formula; space group; case; theory; result
fcc palladium; -; (001) biaxial strain, ε = +1.5%; EAM (force field); "strain-induced change in total energy 2.676 meV per atom; average in-plane stress (tensile positive) 1.829 GPa"
2H-silicon carbide; P63mc; (10-10) biaxial strain, ε = -0.75%; GFN1-xTB (tight binding); "strain-induced change in total energy 1.864 meV per atom; average in-plane stress (tensile positive) -3.536 GPa"
zinc-blende ZnS; F-43m; (001) biaxial strain, ε = -2%; PBE; "strain-induced change in total energy 4.633 meV per atom; average in-plane stress (tensile positive) -1.863 GPa"
magnesium germanium nitride; R3m; (0001) biaxial strain, ε = +0.75%; optB88-vdW; "strain-induced change in total energy 1.368 meV per atom; average in-plane stress (tensile positive) 2.124 GPa"
lanthanum oxytelluride; I4/mmm; (001) biaxial strain, ε = +4.5%; PET-OMAD-S (machine-learned potential); "strain-induced change in total energy 31.13 meV per atom; average in-plane stress (tensile positive) 3.128 GPa"
brucite (MgH2O2); -; (0001) biaxial strain, ε = +1%; LDA; "strain-induced change in total energy 0.905 meV per atom; average in-plane stress (tensile positive) 2.222 GPa"
ZnTe; F-43m; +1% biaxial strain in the (001) plane; Stillinger-Weber (force field); "strain-induced change in total energy 1.229 meV per atom; average in-plane stress (tensile positive) 0.700 GPa"
calcite-type cadmium carbonate; -; under uniaxial strain of +0.75% in the [0001] direction; optB88-vdW; "strain-induced change in total energy 0.109 meV per atom; σ_uniaxial (tensile > 0) 0.386 GPa"
zinc oxide; F-43m; (001) biaxial strain, ε = +0.75%; rigid-ion Morse (force field); "strain-induced change in total energy 0.315 meV per atom; average in-plane stress (tensile positive) 0.566 GPa"
B2 ruthenium monosilicide; -; under uniaxial strain of +1.5% in the [110] direction; PET-OMAD-S (machine-learned potential); "strain-induced change in total energy 2.253 meV per atom; σ_uniaxial (tensile > 0) 3.891 GPa"
ordered Ge0.75Si0.25; P-4m2; (001) biaxial strain, ε = -3%; Tersoff (force field); "strain-induced change in total energy 19.88 meV per atom; average in-plane stress (tensile positive) -4.959 GPa"
hafnium nickel germanide (HfNiGe); F-43m; (001) biaxial strain, ε = -3.6%; PET-OMat-S (machine-learned potential); "strain-induced change in total energy 41.23 meV per atom; average in-plane stress (tensile positive) -11.47 GPa"
ordered Sc0.5Al0.5N; R-3m; (0001) biaxial strain, ε = -0.8%; SevenNet-l3i5 (machine-learned potential); "strain-induced change in total energy 1.908 meV per atom; average in-plane stress (tensile positive) -3.880 GPa"
sodium yttrium selenide (NaYSe2); R-3m; (0001) biaxial strain, ε = -1.6%; PBE; "strain-induced change in total energy 4.189 meV per atom; average in-plane stress (tensile positive) -1.638 GPa"
cubic barium fluoride; Fm-3m; under uniaxial strain of +1.2% in the [001] direction; vdW-DF; "strain-induced change in total energy 0.685 meV per atom; σ_uniaxial (tensile > 0) 0.911 GPa"
zinc-blende GaAs; F-43m; +4.5% biaxial strain in the (001) plane; Tersoff (force field); "strain-induced change in total energy 34.14 meV per atom; average in-plane stress (tensile positive) 5.024 GPa"
ordered Ge0.5Si0.5C; R3m; (0001) biaxial strain, ε = +3%; GFN1-xTB (tight binding); "strain-induced change in total energy 26.16 meV per atom; average in-plane stress (tensile positive) 10.85 GPa"
zinc-blende BP; F-43m; +1% uniaxial strain along [111]; GFN1-xTB (tight binding); "strain-induced change in total energy 1.325 meV per atom; σ_uniaxial (tensile > 0) 3.522 GPa"
scandium gold germanide (ScAuGe); P63mc; (0001) biaxial strain, ε = -1%; PET-OMAD-S (machine-learned potential); "strain-induced change in total energy 3.269 meV per atom; average in-plane stress (tensile positive) -2.925 GPa"
zinc-blende cadmium selenide; -; (001) biaxial strain, ε = +1.6%; Stillinger-Weber (force field); "strain-induced change in total energy 4.009 meV per atom; average in-plane stress (tensile positive) 1.423 GPa"
hcp Mg; P63/mmc; +1.5% biaxial strain in the (0001) plane, other dimensions held; SevenNet-l3i5 (machine-learned potential); "strain-induced change in total energy 2.514 meV per atom; average in-plane stress (tensile positive) 1.136 GPa"
B2 ruthenium aluminide; Pm-3m; (001) biaxial strain, ε = -3%; PET-OMAD-S (machine-learned potential); "strain-induced change in total energy 22.31 meV per atom; average in-plane stress (tensile positive) -9.500 GPa"
α-magnesium hydride; P42/mnm; under +2.25% shear between [001] and [100]; AM05; "strain-induced change in total energy 0.573 meV per atom; τ 0.793 GPa"
wurtzite GaN; P63mc; -2% biaxial strain in the (0001) plane; SCAN; "strain-induced change in total energy 12.90 meV per atom; average in-plane stress (tensile positive) -9.013 GPa"
ordered Mg0.5Zn0.5O; P4/mmm; under +3% shear between [001] and [100]; PET-MAD-S 1.6 (machine-learned potential); "strain-induced change in total energy 3.167 meV per atom; τ 3.527 GPa"
ordered Mg0.5Hg0.5S; P-4m2; (001) biaxial strain, ε = +2%; LDA; "strain-induced change in total energy 2.654 meV per atom; average in-plane stress (tensile positive) 0.913 GPa"
alpha-alane; -; (0001) biaxial strain, ε = +1.5%; PET-OMat-S (machine-learned potential); "strain-induced change in total energy 0.508 meV per atom; average in-plane stress (tensile positive) 0.506 GPa"
rock-salt tantalum carbide; Fm-3m; under uniaxial strain of +3.6% in the [001] direction; MACE-MPA-0 (machine-learned potential); "strain-induced change in total energy 26.20 meV per atom; σ_uniaxial (tensile > 0) 19.99 GPa"
cubic KTO; -; +2% (001) biaxial strain, out-of-plane dimension fixed; PW91; "strain-induced change in total energy 14.57 meV per atom; average in-plane stress (tensile positive) 8.746 GPa"
marcasite-type iron diselenide; -; +2.4% (100) biaxial strain, out-of-plane dimension fixed; WC; "strain-induced change in total energy 18.09 meV per atom; average in-plane stress (tensile positive) 7.266 GPa"
lithium antimonide; Fm-3m; under +1.8% shear between [001] and [110]; CHGNet 0.3.0 (machine-learned potential); "strain-induced change in total energy 0.249 meV per atom; τ 0.249 GPa"
MgZn2O3; P3m1; +1.5% uniaxial strain along [0001], other dimensions held; PBEsol; "strain-induced change in total energy 1.270 meV per atom; σ_uniaxial (tensile > 0) 3.387 GPa"